According to r2SCAN+rVV10, the monoclinic NiCu2Sn4 (010) surface (space group C2/m, No. 12) (thickness t = 8.2 Å) has a workfunction of 4.62 eV. At the r²SCAN level, the tetragonal Y2RhSi2 (100) surface (space group P4/mbm, No. 127) (thickness t = 13.0 Å) shows a workfunction of 3.42 eV. According to HSE, the tetragonal Rh4NiIn5 (110) surface (space group P4/mmm, No. 123) (thickness t = 4.4 Å) has a workfunction of 4.43 eV. According to r²SCAN, the orthorhombic Pd2In (001) surface (space group Pnma, No. 62) (thickness t = 4.1 Å) has a workfunction of 4.47 eV. According to rev-vdW-DF2, a sheet of In2SSeTe (space group Cm) (1 layer) (remark: doubtful) has a workfunction of 4.98 eV. According to HISS, the tetragonal PtAgCu2 (110) surface (space group P4/mmm, No. 123) (thickness t = 5.9 Å) has a workfunction of 4.73 eV. At the GGA-PBEsol level, the tetragonal PtAl4Ge (101) surface (space group P4/mmm, No. 123) (thickness t = 10.3 Å) shows a workfunction of 3.98 eV. According to optB88-vdW, a (110) film of MgAuIn (about 9 Å thick) has a workfunction of 4.34 eV. At the HSE12s level, the tetragonal MoCo8 (001) surface (space group I4/mmm, No. 139) (thickness t = 3.5 Å) (remark: doubtful) shows a workfunction of 3.80 eV. At the DFT-LDA level, the rhombohedral NiAg2Al5 (11-20) surface (space group R3m, No. 160) (thickness t = 7.1 Å) (remark: doubtful: the cells may differ in a second way, such as a distortion that only some of them made, so their differences needn't come from the stated change) shows a workfunction of 4.15 eV. At the HSE level, arsenic substituting for silicon in a sheet of SiP (site fraction 1/32) shows a workfunction of 4.60 eV. At the HLE17 level, the (010) surface of Sc4AuSe3 (space group P2/c) (7.7 Å film) shows a workfunction of 3.79 eV. According to GGA-PBEsol, the rhombohedral AuCoS2 (10-10) surface (space group R-3m, No. 166) (thickness t = 9.6 Å) has a workfunction of 5.27 eV. At the r2SCAN+SOC level, the rhombohedral LaY2ScIn4 (10-10) surface (space group R-3m, No. 166) (thickness t = 7.6 Å) shows a workfunction of 3.26 eV. According to mBEEF, the trigonal WTiSiC3 (11-20) surface (space group P3m1, No. 156) (thickness t = 9.5 Å) has a workfunction of 4.25 eV. At the r2SCAN+SOC level, the monoclinic BaPdIn (010) surface (space group C2/m, No. 12) (thickness t = 7.1 Å) shows a workfunction of 2.91 eV. According to GGA-PBEsol, the (001) surface of RhGe (space group Pnma) (6.5 Å film) has a workfunction of 4.68 eV. At the DFT-LDA level, the monoclinic CaYO4 (010) surface (space group Cm, No. 8) (thickness t = 5.6 Å) shows a workfunction of 4.97 eV. According to GGA-PBEsol, the (100) surface of CoCrAs2 (space group Pmn21) (5.2 Å film) has a workfunction of 4.51 eV. According to MGGAC, the (100) surface of MgIrP (space group Pnma) (9.5 Å film) has a workfunction of 4.54 eV. At the SOGGA level, a (100) film of Nb4SiBi2 (about 10 Å thick (on the ordered crystal's own axes), with Ta for the outermost Nb) shows a workfunction of 4.34 eV. At the HSE12s level, the tetragonal HgSb2 (110) surface (space group I41/amd, No. 141) (thickness t = 6.2 Å) shows a workfunction of 4.49 eV. At the WC level, the tetragonal Mg4GaSn5 (101) surface (space group P4/mmm, No. 123) (thickness t = 9.9 Å) shows a workfunction of 3.52 eV. According to GGA-PBEsol, the monoclinic Mn2Fe3 (100) surface (space group C2/m, No. 12) (thickness t = 11.5 Å) has a workfunction of 4.18 eV. At the r²SCAN level, a (11-20)-oriented film of Y3C (approx. thickness 7 Å, Sc instead of the outermost Y) shows a workfunction of 2.91 eV. At the HSE level, the tetragonal ScZr2Zn5 (100) surface (space group I4/mmm, No. 139) (thickness t = 6.6 Å) shows a workfunction of 3.99 eV. At the DFT-LDA level, the hexagonal Ti2Si (10-10) surface (space group P63/mmc, No. 194) (thickness t = 7.6 Å) shows a workfunction of 4.24 eV. According to HSE, the (100) surface of VNi2Ga (space group I4/mmm) (5.9 Å film) has a workfunction of 4.55 eV. According to r²SCAN, a (010)-oriented film of HfZr3Nb (about 14 Å thick, orientation given in the ordered crystal's axes, with scandium in place of the outermost zirconium) has a workfunction of 3.68 eV. According to r²SCAN, the (001) surface of CoPdNi (space group C2/m) (10.1 Å film) has a workfunction of 4.40 eV. At the DFT-LDA level, a (100) film of MgHfBi (about 11 Å thick ({110} on the underlying tetragonal axes)) shows a workfunction of 3.80 eV. According to GGA-PBEsol, the orthorhombic SrMgSn (100) surface (space group Pnma, No. 62) (thickness t = 4.0 Å) has a workfunction of 3.21 eV.